DFT results

Crystal	Space group	Functional	Mean atomic volume [A^3/atom]
ordered AgSe<sub>0.25</sub>S<sub>0.75</sub>	#6	r²SCAN-L	20.4